Simulation summary

Formula	Symmetry	Case	Functional	Remark	Result
Ti_Hf in a-Hf41Si11N48	-	mean of the per-site values	DFT (r2SCAN)	a learned potential made the glass	Bader effective charge of Ti, positive for electron loss 1.69 e; Bader atomic volume of Ti 9.9 Å³; Ti magnetic moment 0 Bohr magnetons; shortest Ti–X distance (X = any atom) 2.01 angstrom
rutile GeO2	-	point defect Ni_Ge, charge -1, spin 1/2, about D2h symmetry, nucleus: Ni with 6 O at 1.88 to 2.00 Å, part of the defect and with the most spin	r2SCAN on HSE06 geometries	transition-metal guests' couplings missed their lab check; the orbital term is left out, and may be large	axial nickel-61 hyperfine coupling constant b (convention A∥ = a + 2b) -70.2 MHz
amorphous indium gallium zinc oxide with an atomic ratio of In:Ga:Zn = 3:1:2	-	O atom (of a hydroxyl; neighbours Zn at 1.92 Å (which has 4 O), Zn at 2.03 Å (5 O), Zn at 2.15 Å (4 O); H at 0.973 Å; 0.97 Å from the defect) at interstitial H (charge +1; as a hydroxyl; nearest metals Zn at 2.4 Å, Zn at 2.5 Å, Zn at 2.7 Å, Zn at 2.8 Å and Ga at 3.1 Å)	HSE06 on r2SCAN geometries	such values missed their lab check; a learned potential made the glass	C_Q (e²qQ/h) of ¹⁷O -5.81 MHz; asymmetry parameter η of the electric field gradient tensor 0.71
zinc-blende CdTe	F-43m	Ge on Cd's site, in its lowest form at each charge	DD-r2SCAN	not checked against measurements	principal value of the isotropic elastic dipole tensor, P, for q = +1 and EF = E_VBM (positive = expansive) 0.9 eV
zinc-blende GaP	F-43m	N on P's site next to a vacancy of P, charge 0, spin 1/2, about C1 symmetry	hybrid DFT (HSE06)	this charge is never the stable one	summed spin population Σρ(Ga) 0.64 electrons; summed spin population Σρ(N) 0.08 electrons; summed spin population Σρ(P) 0.28 electrons
zinc-blende AlAs	-	Va_Al-Te_As complex, ground-state structure at each charge state q	DFT (r2SCAN)	not checked against measurements	relaxation volume (charge state -1, electron reservoir at the VBM) -0.3 Å³; relaxation volume ΔV_rel of the -1 charge state, Fermi energy at the conduction band edge 2.9 Å³; minimum dE_f/dε over defect orientations for biaxial tensile strain in the (001) plane, q = -1, EF at the VBM -12 meV/%; largest (most positive) strain derivative of the formation energy among defect orientations, (001) biaxial tension, charge state -1, Fermi level at the valence band maximum 8 meV/%; lowest slope of formation energy vs. tensile strain among defect orientations, uniaxial stress along [110], charge -1, Fermi level at the valence band maximum -27 meV/%; max ∂E_form/∂ε for [110] uniaxial stress, tension positive, maximum taken over orientations, charge state q = -1, εF = VBM 18 meV/%
NiCp(NO) adsorbed on Ni-terminated δ-Ni2Si(100) (axes b < a < c) precovered with 13.4 Si per nm²	-	1.05 nm² cell	RPBE//rev-vdW-DF2	the same calculation in rev-vdW-DF2 missed its lab check on clean surfaces; an adsorbed state may be short-lived; an adsorbate's ring lies on the surface, and has nearly left its metal; it binds differently on the clean surface	ΔΔE_ads vs. clean surface (positive = weaker binding) 0.11 eV
cubic Y2O3	Ia-3	Hf on Y's site next to interstitial H, charge +1, spin 1/2, on the Y site with 6 O at a mean 2.28 Å, about C1 symmetry, nucleus: O with 4 Y at 2.24 to 2.32 Å and 1 H at 2.55 Å, 2.55 Å from the atom with the most spin	r2SCAN on HSE06 geometries	this charge is never the stable one; in a test radical the isotropic part was over 25% off the all-electron value	¹⁷O isotropic hyperfine coupling constant -13.4 MHz; ¹⁷O dipolar hyperfine coupling T (A∥ = a_iso + 2T) -8.15 MHz
SiH3Cl on CH3-precovered (4.8 nm⁻²) Si-terminated tetragonal WSi2(112)	-	slab cell with a surface area of 1.24 nm²	rev-vdW-DF2	this method missed its lab check on clean surfaces	adsorption energy, with more negative values meaning stronger binding -0.23 eV; ΔΔE_ads vs. clean surface (positive = weaker binding) 0.11 eV
rutile TiO2	P42/mnm	Au on Ti's site, net spin 0 μB at charge +1 and 1 μB at charge 0	DD-r2SCAN	one charge is never the lowest (negative U); depends on the cell's size; a lower state was found; such values missed their lab check	lattice relaxation energy in charge state +1, starting from the relaxed structure of charge state 0 1.02 eV; Huang–Rhys factor for lattice relaxation after the charge-state change 0 → +1, evaluated in charge state +1 22; ħω_eff, charge state q = +1, along the +1/0 configuration coordinate 41 meV; lattice relaxation energy in charge state 0, starting from the relaxed structure of charge state +1 1.02 eV; Huang–Rhys factor for lattice relaxation after the charge-state change +1 → 0, evaluated in charge state 0 22; ħω_eff, charge state q = 0, along the +1/0 configuration coordinate 40 meV
adsorbate-free Mo(110)	-	band of the antisymmetric C-H stretch of CH3 bonded to Ga (2 modes per cell) at the reacting site after the step GaMe3 → GaMe2* + Me*, 1.1 nm² per periodic cell	rev-vdW-DF2	such values missed their lab check in r2SCAN+rVV10; the product may have lower forms	intensity-weighted ⟨ν̃_harm⟩ 3046 cm⁻¹
an O vacancy with added H near the interface of Al2O3 on In-terminated InP(001)	-	0.1 Å into the amorphous Al2O3 from interface 1, the upper cation-terminated (001) face of InP against Al2O3	hybrid DFT (HSE06)	one site in one model; the passivant doesn't stay bonded at the defect	net spin magnetic moment in charge state +3 0.00 Bohr magnetons; nearest-neighbor distance of the H atom, to O, charge state +3 0.969 angstrom; IAO partial charge on H (charge state +3) 0.39 e
interstitial C at the Σ7 (321)[-111] symmetric tilt grain boundary in bcc W	-	one C atom per 0.38 nm² of GB area, tension normal to the GB at 0 K, lateral lattice parameters fixed, 60-site bicrystal, minimum width 5.5 Å, GB spacing 13 Å	DFT (PBEsol)	not checked against measurements; usually a few % past an instability	theoretical tensile strength (peak normal stress) 34.5 GPa
scission of the boron–oxygen bond of B(OH)F-OSi(OH)3, a cluster model of borosilicate glass, by HF2⁻ accompanied by NH4⁺ in water	-	explicit solvation by 3 extra waters, 1 molar etchant in preassociated form, associative channel	LC-ωPBE-D3(BJ)/SMD//B3LYP-D4	this method missed its lab check; rough, as its top isn't a saddle	Gibbs free energy barrier at 25 °C (largest rise from the reactants or any preceding minimum, including off-path minima) 56.1 kJ mol⁻¹; log10 of the reaction rate per bond in 1/s from the Eyring equation at 25 °C with the preassociated etchant complex at 1 M 3.0
wurtzite ZnO	-	N_O-In_Zn complex, charge +1, spin 1/2, about C1 symmetry, nucleus: O with 4 Zn at 1.97 to 1.99 Å, 3.12 Å from the atom with the most spin	r2SCAN on HSE06 geometries	in a test radical the isotropic part was over 25% off the all-electron value	¹⁷O isotropic hyperfine coupling constant -12.0 MHz; ¹⁷O dipolar hyperfine coupling T (A∥ = a_iso + 2T) -9.19 MHz
monoclinic HfO2	P21/c	Sc_Hf-F_O complex, charge +1, spin 1/2, on the O site with 3 Hf at a mean 2.08 Å, about C1 symmetry, nucleus: O with 3 Hf at 2.05 to 2.12 Å, 2.72 Å from the atom with the most spin	hybrid DFT (HSE06)	-	smallest-magnitude principal value of the ¹⁷O hyperfine tensor 2.16 MHz; intermediate-magnitude principal value of the ¹⁷O hyperfine tensor 2.55 MHz; largest-magnitude principal value of the ¹⁷O hyperfine tensor -17.6 MHz; core-polarization contribution to the ¹⁷O isotropic hyperfine coupling constant 5.52 MHz
an O vacancy near the interface of amorphous Hf0.5Zr0.5O2 on amorphous SiO2	-	1.9 Å into the amorphous SiO2 from interface 1, total charge 0, reaction: Si-Si + H2 → Si-H + H-Si	hybrid DFT (HSE06)	one path at one site in one model; may include a change elsewhere in the stack; not checked against measurements	ΔEIS vs. neutral site + H2(g) 0.12 eV; saddle-point energy relative to the neutral site and H2 at infinite separation 2.88 eV; energy change from the isolated neutral site and gaseous H2 to the final state 0.69 eV
α-cristobalite SiO2(101) with 4.9 single Si-OH groups per nm²	-	reaction O-Mn(iPr-amd)* + H2 → O-MnH* + HiPr-amd (co-reactant's ligand exchange; following O-H* + Mn(iPr-amd)2 → O-Mn(iPr-amd)* + HiPr-amd; the grafted Mn is bonded to one O and one OH of the surface; iPr-amd = N,N'-diisopropylacetamidinato), in-plane supercell area 1.63 nm²	transition-state theory on rev-vdW-DF2//r2SCAN+rVV10	r2SCAN+rVV10 missed its lab check on barriers; a lower path may exist; the products lie above the transition state	log₁₀ of the rate of crossing the barrier from the gas, per free site, in s⁻¹, at p = 1 Torr and T = 100 °C -8.8; log₁₀ of the rate of crossing the barrier from the gas, per free site, in s⁻¹, at p = 1 Torr and T = 200 °C -6.2; log₁₀ of the rate of crossing the barrier from the gas, per free site, in s⁻¹, at p = 1 Torr and T = 300 °C -4.4; log₁₀ of the rate of crossing the barrier from the gas, per free site, in s⁻¹, at p = 1 Torr and T = 400 °C -3.2
m-ZrO2	-	Ga_Zr-Cl_O complex, charge -1, spin 1/2, on the O site with 3 Zr at a mean 2.09 Å, about C1 symmetry, nucleus: Ga with 5 O at 1.90 to 2.11 Å and 1 Cl at 2.34 Å, part of the defect, 4.63 Å from the atom with the most spin	DD-PBE0 on HSE06 geometries	this charge is never the stable one; the sign means little, as η is near 1	⁶⁹Ga quadrupole coupling constant -14.4 MHz
gaseous InF(OH)	-	name: fluoro(hydroxo)indium	binary-encounter-Bethe (BEB) theory on G0W0 levels//ωB97X-D3(BJ)	this method missed its lab check	maximum total electron-impact ionization cross section 7.61 Å²
adsorbate-free Ru(0001)	-	band of the antisymmetric C-H stretch of CH3 bonded to O (2 modes per cell) at the reacting site before the step OMe* → H2C=O* + H* (earlier: OMe is adsorbed alone), 1.0 nm² per periodic cell	DFT (PBEsol)	-	avg. bond length (stretching bonds) 1.103 angstrom
Si-Si + N complex at a regular bond near the SiO2/Si(001) interface	-	0.2 angstroms inside the SiO2 (amorphous) from interface 2	hybrid DFT (HSE06)	one site in one model; the defect moves or rebonds away from this site	net spin magnetic moment in charge state +1 0.00 Bohr magnetons; nearest-neighbor distance of the N atom, to Si, charge state +1 1.707 angstrom; IAO partial charge on N (charge state +1) -1.12 e
HfZrO4	Pc	Al on Zr's site next to W on Hf's site, polar orthorhombic phase, Hf and Zr in alternate (001) planes, charge +2, spin 1/2, about C1 symmetry, nucleus: Zr with 7 O at 2.06 to 2.30 Å, 3.64 Å from the atom with the most spin	DD-PBE0 on HSE06 geometries	the isotropic part lacks core polarization	⁹¹Zr anisotropic hyperfine coupling constant b (A∥ = a + 2b) -0.27 MHz
pyridine adsorbed on AlN(10-10), with one F on each top Al and one H on each top N	-	coverage 1.08 per nm², intact	ωB97M-V//r2SCAN+rVV10	not checked against measurements	Ead (negative values indicate attraction to the surface) -0.67 eV